Compound  System  Functional  Remark  Result
CH3CH(CH3)OH* dissociation to CH3C(CH3)OH* + H* on C2H5/Ru(0001) with 4.9 C2H5 species/nm²  1.02 nm² cell  harmonic transition-state theory on r2SCAN+rVV10//rev-vdW-DF2  the same calculation in rev-vdW-DF2 missed its lab check on clean surfaces' barriers; the layer has a lower arrangement that the search missed; the search may have missed a lower arrangement of the layer; may be too fast, as any rise to the separated fragments isn't counted  log10(kf/s⁻¹) at 200 °C -1.8; log10(kf/s⁻¹) at 300 °C 0.7; log10(kf/s⁻¹) at 400 °C 2.4; log10 of the probability of reaction per impinging gas molecule at 300 °C, provided the layer does not block it -10.1
reaction Ir(cod)(Cp)* → Ir(cyclo[CCHCHCHCH])(cod)* + H* on Ir(111) precovered with 5.6 CO per nm²  1.61 nm² cell, cod: 1,5-cyclooctadiene  harmonic transition-state theory on rev-vdW-DF2  this method missed its lab check on clean surfaces' barriers; the barrier may be too low, as DFT didn't follow the whole path; may be too fast, as any rise to the separated fragments isn't counted  log10(kf/s⁻¹) at 200 °C 13.0; log10(kf/s⁻¹) at 300 °C 13.1; log10(kf/s⁻¹) at 400 °C 13.0
CH3C(O)2CHC(C)O* → CH3C(O)2CHCO* + C* on Rh(100)  -  harmonic transition-state theory on RPBE//rev-vdW-DF2  -  log10(kf/s⁻¹) at 200 °C 4.9; log10(kf/s⁻¹) at 300 °C 6.5; log10(kf/s⁻¹) at 400 °C 7.5; common logarithm of the rate constant of the back reaction in s⁻¹ per site, at 300 °C and unit coverages -0.7
Zn(C2H5)2* dissociation into Zn(C2H5)* and C2H5* on I-precovered Mo(110) (5.3 I/nm²)  1.12 nm² cell  harmonic transition-state theory on r2SCAN+rVV10//rev-vdW-DF2  the same calculation in rev-vdW-DF2 missed its lab check on clean surfaces' barriers; may be too fast, as any rise to the separated fragments isn't counted  log10(kf/s⁻¹) at 200 °C 10.7; log10(kf/s⁻¹) at 300 °C 11.0; log10(kf/s⁻¹) at 400 °C 11.2; log10 of the probability of reaction per impinging gas molecule at 300 °C, provided the layer does not block it 0.0
scission of surface-bound CH3C into surface-bound CH3 and a carbon adatom on the Al termination of NiAl(100)  -  harmonic transition-state theory on optB88-vdW//rev-vdW-DF2  the same calculation in rev-vdW-DF2 missed its lab check on barriers  log10(kf/s⁻¹) at 200 °C -2.3; log10(kf/s⁻¹) at 300 °C 0.4; log10(kf/s⁻¹) at 400 °C 2.2; common logarithm of the rate constant of the back reaction in s⁻¹ per site, at 300 °C and unit coverages -6.0